Computed values

Q: What does transition-state theory on r2SCAN+rVV10 give for the reaction Co(CO)2* + H2 → Co(CO)(H2)* + CO on TiN(111), with a full layer of O in the places of the next N, and H on one O in three, carrying the product of O-H* + CoCp(CO)2 → O-Co(CO)2* + CpH (0.93 nm² periodic slab, gas held at 10 Pa) (remark: not checked against measurements; includes a rearrangement of the surface; the precursor's own reaction is doubtful)?
A: The Arrhenius activation energy of the reaction from the adsorbed state (250 °C) is 1.41 eV, the log10 of the prefactor of the reaction from the adsorbed state in s⁻¹ (250 °C) is 12.7 and the log10 of the rate constant of the reaction from the adsorbed state in s⁻¹ (250 °C) is -0.9.

Task: estimate the transition-state theory on rev-vdW-DF2//r2SCAN+rVV10 result for the reaction Ru(tmm)(CO)3 → C7H5O3Ru* + H* (by C-H scission, and then H2O leaves to the gas; Ru(tmm)(CO)3 = tricarbonyl(trimethylenemethane)ruthenium) at a full inhibitor layer of aniline (bound by aniline + OH* → C6H6N* + H2O; 3.6 per nm²) on native oxide of Co metal (wurtzite CoO(0001) model, 5.7 bridging OH groups per nm²) (1.40 nm² periodic slab, gas held at 10 Pa) (remark: not checked against measurements; an upper limit; from a constrained structure, not a true saddle; this method nearly closes the oxide's gap; with estimated vibrations).
Answer: Arrhenius activation energy of the reaction from the adsorbed state (250 °C) 1.75 eV, log10 of the rate constant of the reaction from the adsorbed state in s⁻¹ (250 °C) -4.0 and log10 of the reaction probability per collision (250 °C) -17.2

Q: What does transition-state theory on r2SCAN+rVV10 give for the reaction Ru(chd)(CO)2* + H2 → Ru(chd)(CO)2(H2) (which leaves the surface) on hydroxylated monoclinic ZrO2(-111), with 4.5 bridging OH per nm², carrying the product of Ru(chd)(CO)3 → Ru(chd)(CO)2* + CO (1.33 nm² cell, gas at 10 Pa) (remark: not checked against measurements)?
A: The Arrhenius activation energy of the reaction from the adsorbed state (250 °C) is 0.76 eV, the log10 of the prefactor of the reaction from the adsorbed state in s⁻¹ (250 °C) is 12.4, the log10 of the rate constant of the reaction from the adsorbed state in s⁻¹ (250 °C) is 5.1, the log10 of the reverse rate constant in s⁻¹ (250 °C) is 9.7, the Arrhenius activation energy of desorption of the gaseous product (250 °C) is 0.61 eV and the log10 of the prefactor of desorption of the gaseous product in s⁻¹ (250 °C) is 17.7.

Task: estimate the transition-state theory on rev-vdW-DF2//r2SCAN+rVV10 result for the reaction MoO2(acac)2 → MoO(acac)2* + O* (MoO2(acac)2 = bis(acetylacetonato)dioxomolybdenum) at a full inhibitor layer of aniline (bound by aniline → C6H6N* + ½ H2; 2.7 per nm²) on W (110), bare (1.48 nm² periodic slab, gas held at 10 Pa) (remark: not checked against measurements; a higher saddle may lie on the way; from a constrained structure, not a true saddle; with estimated vibrations).
Answer: Arrhenius activation energy of the reaction from the adsorbed state (250 °C) 0.69 eV, log10 of the rate constant of the reaction from the adsorbed state in s⁻¹ (250 °C) 6.8, log10 of the reverse rate constant in s⁻¹ (250 °C) 8.2 and log10 of the forward rate per site in s⁻¹, ignoring the reverse reaction (250 °C) 4.1

Q: What does transition-state theory on HSE06-D3(BJ)//r2SCAN+rVV10 give for the reaction C4H12NSi* + H2O → C4H13NOSi + H* at a full inhibitor layer of bis(dimethylamino)dimethylsilane (bound by SiMe2(NMe2)2 + H* → SiC4H12N* + C2H7N; 2.0 per nm²) on amorphous MoO3 with 4.1 OH per nm² (a model of molybdenum's native oxide) (1.46 nm² cell, gas at 10 Pa) (remark: r2SCAN+rVV10 missed its lab check on layers' densities and losses; from a constrained structure, not a true saddle; one patch of a glass that a learned potential made; with estimated vibrations)?
A: The Arrhenius activation energy of the reaction from the adsorbed state (250 °C) is 0.80 eV, the log10 of the rate constant of the reaction from the adsorbed state in s⁻¹ (250 °C) is 7.6 and the log10 of the reaction probability per collision (250 °C) is -7.4.

Task: estimate the transition-state theory on r2SCAN+rVV10 result for the reaction C6H4N3* + H2O → benzotriazole + OH* at a full inhibitor layer of benzotriazole (bound by benzotriazole + OH* → C6H4N3* + H2O; 4.2 per nm²) on amorphous HfO₂ film surface with an areal OH density of 6.7/nm² (1.19 nm² periodic slab, gas held at 10 Pa) (remark: this method missed its lab check on layers' densities and losses; one patch of a glass that a learned potential made).
Answer: Arrhenius activation energy of the reaction from the adsorbed state (250 °C) 0.20 eV, log10 of the prefactor of the reaction from the adsorbed state in s⁻¹ (250 °C) 12.4, log10 of the rate constant of the reaction from the adsorbed state in s⁻¹ (250 °C) 10.4, Arrhenius activation energy of desorption of the gaseous product (250 °C) 0.96 eV, log10 of the prefactor of desorption of the gaseous product in s⁻¹ (250 °C) 18.7 and log10 of the rate constant of desorption of the gaseous product in s⁻¹ (250 °C) 9.5

Task: estimate the transition-state theory on optB88-vdW//r2SCAN+rVV10 result for the reaction Ru(C5H5)(CO)2* + H2 → RuH(C5H5)(CO)2* + H* (with that H on an atom that held the fragment) on amorphous TiO2 with 4.1 OH per nm², carrying the product of O-H* + RuCpEt(CO)2 → O-Ru(C5H5)(CO)2* + C2H6 (1.46 nm² cell, gas at 10 Pa) (remark: not checked against measurements; one patch of a glass that a learned potential made).
Answer: Arrhenius activation energy of the reaction from the adsorbed state (250 °C) 1.29 eV, log10 of the rate constant of the reaction from the adsorbed state in s⁻¹ (250 °C) -0.7 and log10 of the forward rate per site in s⁻¹, ignoring the reverse reaction (250 °C) -8.4

Task: estimate the transition-state theory on rev-vdW-DF2//r2SCAN+rVV10 result for the reaction O-H* + MoO2Cl2 → O-MoO2Cl* + HCl on Si₀.₅Ge₀.₅(100) whose mixed Si-Ge dimers bear OH on Si and H on Ge, on alternating sides of the row (1.22 nm² periodic slab, gas held at 10 Pa) (remark: this method missed its lab check on sticking probabilities; a lower, reacted state exists; one random arrangement of the alloy).
Answer: Arrhenius activation energy of the reaction from the adsorbed state (250 °C) 0.44 eV, log10 of the rate constant of the reaction from the adsorbed state in s⁻¹ (250 °C) 8.4, log10 of the reverse rate constant in s⁻¹ (250 °C) 9.8 and log10 of the reaction probability per collision (250 °C) -2.9